Calculated properties

With r2SCAN+rVV10, we obtain for the band of the O-H stretch of weakly hydrogen-bonded OH bonded to two Al (the lower in wavenumber of 2 such; one mode per cell) at the reacting site before the step O-SiMe3* + AlMe3 → O-AlMe2* + SiMe4 (earlier: SiMe3(NMe2) binds at O-H and loses NMe2 as HNMe2) on hydroxylated α-Al2O3(0001), with 15.3 bridging OH per nm² (1.4 nm² cell) an average bond length for the stretching mode of 0.957 Å, an axial component of the bond's Cartesian interatomic force constant of 50.4 eV/Å² and a H···C hydrogen-bond length of 2.28 Å.
With RPBE//rev-vdW-DF2, we obtain for Al(C₂H₅)₃ on the PF₃-modified RuAl(100) slab (aluminum termination, initial PF₃ surface density 1.9 per nm²) (1.07 nm² cell) (remark: the same calculation in rev-vdW-DF2 missed its lab check on clean surfaces; an adsorbed state may be short-lived) an E_ad (negative = bound) of -0.25 eV and a ΔE_ads relative to the clean surface (positive = weaker adsorption) of 0.05 eV.
Calculations on O bound to the Si vacancy in niobium disilicide (NbSi₂) (P6₂22) (O next to 1 Si, including the vacancy's formation, O taken from O2 gas, removed Si referred to the pure element) with DFT-r2SCAN (remark: not checked against measurements) yield a solution energy E_sol excluding zero-point energy of 0.38 eV and a dissolution energy including zero-point vibrational energy of 0.40 eV.
Calculations on a short-circuited TiN(111)/Hf₀.₅Zr₀.₅O₂(001)/TiN(111) capacitor with a polar Pca2_1 film and Ti-terminated electrodes (8 cation planes thick, ordered alloy, rock-salt TiN strained to fit the film, abrupt single-domain model, polarization counted from cubic fluorite, with 1/2 O added for each outermost cation at its top interface, at the bottom electrode) with LDA on r2SCAN+rVV10 geometries (remark: the same calculation in r2SCAN+rVV10 missed its lab check; electrons in the film probably pin an interface's barrier; includes any change in the interface's bonding) yield a change in the interfacial barrier E_C − E_F on ferroelectric switching (P away from minus toward the electrode) of 0.38 eV.
Calculations on the reaction Si2Cl6* → 2 SiCl3* on Ni-terminated δ-Ni2Si(100) (axes b < a < c) precovered with 3.8 Cl per nm² (1.05 nm² cell) with optB88-vdW//rev-vdW-DF2 (remark: the same calculation in rev-vdW-DF2 missed its lab check on clean surfaces' barriers; the barrier may be too high, as the path starts above the reactants' lowest state; the surface itself rearranges; the layer rearranges into a higher form than its reference, and a lower one may exist; any barrier to entering the layer is left out; only an estimate, as no saddle converged) yield a transition-state energy relative to the gas-phase reactant of -0.82 eV.
With DFT-HSE06, we obtain for polar Pca2₁ Hf₀.₅Zr₀.₅O₂ with cation-site Y and anion-site Cl fractions of 6.25% and 3.12% respectively (stress-free, one quasi-random Hf15Zr15Y2O62Cl2 cell) (remark: not checked against measurements) an isotropic aggregate bulk modulus, (K_V + K_R)/2 of 189 GPa and a Hill average of the shear modulus, μ_H of 103 GPa.
Calculations on a shorted capacitor of tetragonal (P4mm) BaTiO3 (001) on SrO-ended SrRuO3(001) and under TiN(001) (17 cation planes thick, ending in TiO2, cubic perovskite SrRuO3 and rock-salt TiN strained to fit the film, abrupt single-domain model, polarized away from the top interface) with PBEsol with a finer k-mesh on r2SCAN+rVV10 geometries (remark: the same calculation in HSE06 missed its lab check; the top electrode is strained by up to 6.1%; sensitive to the k-mesh; sensitive to spin; a band edge is near the Fermi level in r2SCAN+rVV10, so carriers may spill into the film; electrons in the film probably pin an interface's barrier) yield an n-type SBH (polarization away from the interface) of 0.03 eV, a φ_Bn at the interface where P points from the film into the electrode of 0.04 eV, a Schottky barrier for holes Φ_Bp (P away from the contact) of 1.80 eV and a hole barrier Φ_h at the interface with positive bound polarization charge of 1.78 eV.
With HSE06 on r2SCAN+rVV10 geometries, we obtain for tetragonal ZrO₂:Ti (P42/nmc, Ti at 12.5% of cations) (clamped to the polar phase's (111) plane at +2% biaxial strain, in its own lowest orientation, one quasi-random Zr28Ti4O64 cell) (remark: not checked against measurements; the tetragonal cell is distorted, and is tetragonal only on average) a calculated band-gap energy (counting any defect levels) of 4.85 eV.
With DFT-r2SCAN, we obtain for an O atom (bonded to 2 Ga and 1 Zn; 2.59 Å from the defect) at an O vacancy with one H 2.1 Å away (charge -1; as H on metal; the missing O was bonded to 3 Ga; the metals nearest to the vacant site are Ga at 1.5 Å, Ga at 1.7 Å, Ga at 2.5 Å, Ga at 3.5 Å and Zn at 3.5 Å) in amorphous GaZnO_x (Ga/Zn = 5/1) (remark: such values missed their lab check; a learned potential made the glass; metals trap two of the electrons) a NQCC C_Q for ¹⁷O of 5.03 MHz and an EFG tensor asymmetry of 0.57.
With harmonic transition-state theory on optB88-vdW//rev-vdW-DF2, we obtain for the surface reaction NH₃* → NH₂* + H* over Ru(101̄5) at a Me-amd coverage of 2.4 per nm² (1.69 nm² cell, Me-amd: N,N'-dimethylacetamidinate) (remark: the same calculation in rev-vdW-DF2 missed its lab check on clean surfaces' barriers; any barrier to entering the layer is left out) a log10 of the reactive sticking probability at 300 °C, assuming no blocking by the layer of -3.7.
With ωB97M-V/SMD//B3LYP-D4, we obtain for the second intermediate in the aqueous cleavage of the Si-O bond of Si(OH)3-OH by water (4 further explicit waters, in pure water, associative path; at this point: adduct) a Si–O(leaving group) Wiberg bond index of 0.39, a charge of the central Si in Knizia's intrinsic atomic orbital scheme of 1.88 e and an IAO charge on the leaving O of -0.72 e.
With rev-vdW-DF2, we obtain for the band of the Si-O stretch of OH bonded to Si (mixed with the motion of the slab's own bonds; 3 modes per cell) at the reacting site after the step O-H* + HfBr4 → O-HfBr3* + HBr on SiO₂(101) (α-cristobalite, 4.9 single silanols/nm²) (1.6 nm² cell) (remark: not checked against measurements; the product may have lower forms) an out-of-plane IR intensity per cell of 31 km/mol.
Calculations on a substitutional vanadium impurity at the Al site in rhombohedral lanthanum aluminum oxide (net spin 1 μB at charge +1 and 2 μB at charge 0) with DFT-r2SCAN yield a generalised configuration coordinate offset ΔQ between the +1 and 0 charge states of 2.68 amu^½ Å and a ΔR_max between charge states +1 and 0 of 0.15 Å.
With r2SCAN+rVV10, we obtain for the etch step (*N)SiF3 + H2O(g) → *NH + SiF3(OH)(g) (H2O breaking the last Si-N back bond; once the site has reacted with 2 HF) on amorphous Si3N4 with 4.3 NH2 and 4.3 NH per nm² (at the Si that starts bonded to F at 1.58, F at 1.58, F at 1.58 and N at 1.67 Å, whose 1.67 Å bond breaks, 1.16 nm² cell) (remark: one patch of a glass that a learned potential made; one site of one small amorphous model; the surface is metastable, as it has a lower form) a HOMO level of the slab before the etch step (E_vac = 0) of -5.13 eV and a vacuum-aligned LUMO level of the starting slab of -1.17 eV.
With LDA on r2SCAN+rVV10 geometries, we obtain for a substrate-free Hf₀.₅Zr₀.₅O₂ film with a thickness of 6 cation layers, cut parallel to the (001) plane of the polar Pca21 crystal (polar axis c, Hf and Zr in alternate planes, 1×2 cell, with 1 × (F⁻ added on the positive face and O replaced by F on the negative face) per 53 Å² cell) (remark: not checked against measurements) a vacuum level of the positively polarized surface relative to the negatively polarized surface of 0.35 eV.
With DFT-r2SCAN, we obtain for substitutional gallium (Ga_Al) near the interface in an amorphous Al₂O₃-on-InGaZnO₄ stack, both layers amorphous (1.3 Å into the amorphous Al2O3 from interface 2, at a site bonded to 4 O) (remark: one site in one model; shallow levels aren't counted) an only stable charge state within the gap of amorphous InGaZnO₄ of 0.00 e.
With DFT-r2SCAN, we obtain for diffusion of the pair of substitutional Ta and a vacancy on Ti sites along the (011) twin boundary in C54 TiSi2 (with a the shortest axis and c the longest) (remark: not checked against measurements; a path might leave an antisite behind) a migration activation energy E_a,m parallel to [100] of 5.00 eV, a lowest-direction migration energy relative to bulk of -0.85 eV and a migration barrier in the easiest direction minus the bulk's, plus the segregation energy of -1.24 eV.
Calculations on the recoil ejection of N from the surface of AlN(101̄0):OH,H (OH on each top Al, H on each top N) (kick along the outward normal to the N atom, which has 4 N-Al bonds to the surface and lies 3.08 Å below the highest atom, 0.93 nm² cell at 0 K) with RPBE on r2SCAN geometries (remark: not checked against measurements) yield a neutral N removal energy at frozen geometry of 10.89 eV.
With PBE0-D3(BJ)/SMD//B3LYP-D4, we obtain for aqueous-phase Si–C scission by H₃PO₄ in the Si(OH)F₂-CH₂SiH₃ cluster model of SiC or SiCO (3 further explicit waters, etchant at 1 mol/L, associative path) (remark: this method missed its lab check) a Gibbs free energy of the reactant complex relative to the separated reactants at 25 °C of 11.3 kJ/mol, a Gibbs energy of activation Δ‡G for TS1 measured from the isolated reactants (formation of the Si-O bond, 25 °C) of 38.7 kJ/mol, a Gibbs free energy of the intermediate (adduct) relative to the separated reactants at 25 °C of 32.6 kJ/mol, a G_rel of TS2 (Si–C scission + 2 H transfers, 25 °C, zero at isolated reactants) of 156.8 kJ/mol and a relative Gibbs energy of the post-reaction complex (25 °C, separated reactants as zero) of -50.3 kJ/mol.
With rev-vdW-DF2, we obtain for an ordered monolayer of the thiol C6HF5S (R-SH → RS* + ½ H2, R = pentafluorophenyl) on clean NiAl(110) (3.46 molecules per nm², 2 per cell) an average number of bonds to the surface of 2.5 per molecule, a mean molecule–substrate sulfur–nickel bond distance of 2.29 Å and a mean molecule–substrate sulfur–aluminum bond distance of 2.44 Å.
Calculations on heavily doped InSb (F-43m) with 6.25% substitution of Sb by Se ([Se] = 9.0×10²⁰ cm⁻³) (periodic array of neutral dopants, at the undoped r2SCAN+rVV10 lattice, no spin-orbit coupling) with HSE06 on r2SCAN geometries (remark: this method missed its lab check; the sampled k-points may miss some valleys) yield an increase in the absorption threshold energy on adding the same number of electrons to the undoped host in jellium of 1.192 eV, a m*_e,opt of the undoped host at matched carrier density with jellium compensation of 0.199 mₑ and an unscreened plasma energy ħω_p of the undoped host at the same electron density in jellium of 2.50 eV.
Calculations on an O atom (bonded to 2 Ga and 1 Zn; 3.36 Å from the defect) at interstitial H (charge -1; as a hydroxyl; nearest metals Ga at 2.5 Å, Zn at 2.5 Å, Zn at 2.6 Å, Ga at 2.7 Å and In at 2.9 Å) in amorphous In-Ga-Zn-O (In:Ga:Zn = 1:3:2) with DFT-r2SCAN (remark: such values missed their lab check; a learned potential made the glass; metals trap two of the electrons, and in HSE06 such forms are almost never as stable as charge +1; includes a lasting rearrangement of the glass) yield a NQCC C_Q for ¹⁷O of 4.42 MHz and an EFG tensor asymmetry of 0.76.
Calculations on intergranular diffusion of Al in fcc Rh along the (321)[1̄11] symmetric tilt CSL boundary (Σ7) with DFT-r2SCAN (remark: this method missed its lab check) yield a substitutional Al energy relative to the most stable Al site there of 0.00 eV, a substitutional aluminum–rhodium vacancy pair energy relative to the most stable aluminum state there of 0.92 eV and a ΔE of the Al interstitial or interstitialcy vs. the most stable Al configuration there of 0.88 eV.
With PBEsol ΔSCF on r2SCAN+rVV10 geometries, we obtain for a surface O atom (bonded to 4 Hf; 2.9 Å below the adsorbate-free surface's top heavy atom) beside reacted B2H6 (split into BH2 (on Hf and O) and BH4 (on Hf)) on clean (001) face of HfO₂ in the monoclinic phase (coverage 0.95 per nm²) (remark: its lab check passed, but had no case like this; the surface is metastable, as it has a lower form; other products may be lower) an O 1s BE (vs. E_vac of the adsorbate-free surface, one-point calibration to experiment) of 536.02 eV and an O 1s CLS relative to the substrate component of -0.16 eV.
Calculations on the reaction TiI₄* + Al* → TiI₃* + AlI* on Al-terminated Al₃Ti(110) precovered with 17.1 Al per nm² (1.4 nm² cell) with RPBE//rev-vdW-DF2 (remark: an adsorbed state may be short-lived; it may split as it lands; the surface itself rearranges; the layer rearranges into a higher form than its reference, and a lower one may exist; only an estimate, as no saddle converged; the top lies below the separated reactants or products) yield an E_a relative to separately adsorbed reactants of -0.05 eV.
With r2SCAN+rVV10, we obtain for the etch step (*Ge)(*Si)(*SiH)GeH + HCl(g) → (*Ge)(*Si)GeHCl + *SiH2 (HCl breaking the Ge-Si dimer bond) on Si0.5Ge0.5(100)-(2×1), with one H on each dimer atom (at the Ge that starts bonded to H at 1.54, Si at 2.40, Si at 2.46 and Ge at 2.44 Å, whose 2.46 Å bond breaks, 1.22 nm² cell) (remark: this method missed its lab check on barriers; a lower path may exist; one random arrangement of the alloy) a ΔE‡ relative to the adsorbed reactants of 1.45 eV, a barrier height relative to the separated reactants of 1.25 eV, an E_a (reverse) of 1.95 eV and an overall E_a (max. rise from any state to a later state) of 1.45 eV.
Calculations on the etch reaction CuBr(s) + 2 NH3(g) → CuBr(NH3)2(g) of CuBr in its bulk form (F-43m) with rev-vdW-DF2//r2SCAN+rVV10 (remark: only r2SCAN+rVV10 has a lab check's verdict) yield an overall reaction energy per atom removed of 0.12 eV.
Calculations on an In atom (neighbours O at 2.06, 2.08, 2.09, 2.17 and 2.28 Å; nearest metal Zn at 3.12 Å; 6.07 Å from the defect) at an O vacancy holding one H (charge 0; as H on metal; the missing O was bonded to 2 In and 1 Ga; nearest metals Ga at 1.9 Å, In at 2.3 Å, In at 2.4 Å, In at 2.9 Å and Ga at 3.2 Å) in amorphous InGaZnO4 of low density (5.24 g/cm³) with LAK on r2SCAN geometries (remark: not checked against measurements; a learned potential made the glass; the isotropic part lacks core polarization; this form is never the stable one in HSE06) yield a ¹¹⁵In isotropic hyperfine coupling constant of 101 MHz, a ¹¹⁵In hyperfine coupling tensor principal component (smallest in magnitude) of 99.0 MHz, a middle eigenvalue of the In-115 hyperfine matrix (ordered by magnitude) of 99.0 MHz and a ¹¹⁵In A-tensor principal value (largest by absolute value) of 104 MHz.
Calculations on an O atom (bonded to 2 In and 2 Zn at 1.96 to 2.16 Å) in amorphous In-Zn oxide (In:Zn = 1:3) (defect-free, quenched sample 7) with LAK on r2SCAN geometries (remark: such values missed their lab check; a learned potential made the glass) yield a NQCC C_Q for ¹⁷O of 1.57 MHz.
With PBEsol + harmonic transition-state theory on rescaled r2SCAN geometries and vibrations, we obtain for interstitial B (Bᵢ) diffusion in tantalum mononitride (TaN) (P6̄2m) (at rest B takes a site of N and pushes that atom out, in the fastest direction, along [001], under 1 bar each of B2H6 and H2, as if the solution stayed dilute and no compound formed) (remark: not checked against measurements; one saddle of the network is mostly a move of host atoms, with an assumed prefactor) a log10 permeability in atoms/(m·s) at 100 °C of -55.4, a log10 permeability in atoms/(m·s) at 400 °C of -18.3 and a log10 permeability in atoms/(m·s) at 800 °C of -0.9.
Calculations on an O vacancy near the interface of amorphous La2O3 on amorphous HfO2 (1.5 Å into the amorphous La2O3 from interface 2, at a site bonded to 1 Hf + 2 La, Fermi level at the VBM of amorphous La2O3, against O2 molecules) with DFT-r2SCAN (remark: one site in one model; a lower structure may be missing; not checked against measurements) yield a formation energy for a defect charge of +2 of 0.62 eV.
Calculations on an O atom (bonded to 3 In; 3.07 Å from the defect) at an O vacancy holding one H (charge -1; as H on metal; the missing O was bonded to 4 In; nearest metals In at 1.9 Å, In at 1.9 Å, In at 2.2 Å, In at 2.7 Å and In at 3.9 Å) in amorphous In-Ga-Zn-O (In:Ga:Zn = 4:1:1) with DFT-r2SCAN (remark: such values missed their lab check; a learned potential made the glass; it may ionize in a larger cell; metals trap two of the electrons, and in HSE06 such forms are almost never as stable as charge +1) yield a NQCC C_Q for ¹⁷O of 5.26 MHz and an EFG tensor asymmetry of 0.53.